Computed values

r²SCAN's bands fitted to HSE06's (with spin-orbit coupling) run on InSe3 (P1) finished: band gap used in the calculation (HSE06 with spin-orbit coupling) = 1.37 eV
r²SCAN's bands fitted to HSE06's (with spin-orbit coupling) run on Cu2SiTe3 (Cc) finished: band gap used in the calculation (HSE06 with spin-orbit coupling) = 0.68 eV
r²SCAN's bands fitted to HSE06's (with spin-orbit coupling) run on chalcopyrite-type P2SnZn, temperature: 900, bands: hse06, carriers: electrons, doping: 19 finished: band gap used in the calculation (HSE06 with spin-orbit coupling) = 1.66 eV
r²SCAN's bands fitted to HSE06's (with spin-orbit coupling) run on AsGePZn (I212121) finished: band gap used in the calculation (HSE06 with spin-orbit coupling) = 1.60 eV
r²SCAN's bands fitted to HSE06's (with spin-orbit coupling) run on chalcopyrite CuGaS2 finished: band gap used in the calculation (HSE06 with spin-orbit coupling) = 2.15 eV
r²SCAN's bands fitted to HSE06's (with spin-orbit coupling) run on Cu2InAlTe4 (I-4) finished: band gap used in the calculation (HSE06 with spin-orbit coupling) = 1.34 eV
r²SCAN's bands fitted to HSE06's (with spin-orbit coupling) run on Ba3CeS7 (Imm2) finished: band gap used in the calculation (HSE06 with spin-orbit coupling) = 1.91 eV
r²SCAN's bands fitted to HSE06's (with spin-orbit coupling) run on AsCd2P3Si2 (C2) finished: band gap used in the calculation (HSE06 with spin-orbit coupling) = 1.90 eV
r²SCAN's bands fitted to HSE06's (with spin-orbit coupling) run on ordered ZnSe0.8S0.2 (R3m) finished: band gap used in the calculation (HSE06 with spin-orbit coupling) = 2.24 eV
r²SCAN's bands fitted to HSE06's (with spin-orbit coupling) run on hexagonal antiperovskite Ba3SbN (P63/mmc) finished: band gap used in the calculation (HSE06 with spin-orbit coupling) = 1.30 eV
r²SCAN's bands fitted to HSE06's (with spin-orbit coupling) run on CaP2Zn2 (P-3m1) finished: band gap used in the calculation (HSE06 with spin-orbit coupling) = 1.49 eV
r²SCAN's bands fitted to HSE06's (with spin-orbit coupling) run on Cu3NbSe2Te2 (Cmm2) finished: band gap used in the calculation (HSE06 with spin-orbit coupling) = 1.65 eV
r²SCAN's bands fitted to HSE06's (with spin-orbit coupling) run on BiGeTe3 (P-31m) finished: band gap used in the calculation (HSE06 with spin-orbit coupling) = 0.08 eV
r²SCAN's bands fitted to HSE06's (with spin-orbit coupling) run on chalcopyrite BCuSe2 (I-42d) finished: band gap used in the calculation (HSE06 with spin-orbit coupling) = 2.33 eV
r²SCAN's bands fitted to HSE06's (with spin-orbit coupling) run on zinc-blende GaP (F-43m) finished: band gap used in the calculation (HSE06 with spin-orbit coupling) = 2.25 eV
r²SCAN's bands fitted to HSE06's (with spin-orbit coupling) run on BaCuSiTe3 (Pc) finished: band gap used in the calculation (HSE06 with spin-orbit coupling) = 1.95 eV
r²SCAN's bands fitted to HSE06's (with spin-orbit coupling) run on ZnBeTe2 (I-42d), temperature: 600, bands: hse06, carriers: electrons, doping: 19 finished: band gap used in the calculation (HSE06 with spin-orbit coupling) = 2.47 eV
r²SCAN's bands fitted to HSE06's (with spin-orbit coupling) run on AsLi3 (P63/mmc) finished: band gap used in the calculation (HSE06 with spin-orbit coupling) = 0.91 eV
r²SCAN's bands fitted to HSE06's (with spin-orbit coupling) run on O4TeZn (P2/c) finished: band gap used in the calculation (HSE06 with spin-orbit coupling) = 2.72 eV
r²SCAN's bands fitted to HSE06's (with spin-orbit coupling) run on Nb2Se9 (P-1) finished: band gap used in the calculation (HSE06 with spin-orbit coupling) = 1.48 eV
r²SCAN's bands fitted to HSE06's (with spin-orbit coupling) run on As2Rb2Si (Ibam) finished: band gap used in the calculation (HSE06 with spin-orbit coupling) = 1.70 eV
r²SCAN's bands fitted to HSE06's (with spin-orbit coupling) run on HgCdS2 (Pna21) finished: band gap used in the calculation (HSE06 with spin-orbit coupling) = 1.29 eV
r²SCAN's bands fitted to HSE06's (with spin-orbit coupling) run on Cd2Hg2MgTe5 (I-4m2) finished: band gap used in the calculation (HSE06 with spin-orbit coupling) = 0.77 eV
r²SCAN's bands fitted to HSE06's (with spin-orbit coupling) run on BKMgO3 (P213) finished: band gap used in the calculation (HSE06 with spin-orbit coupling) = 6.23 eV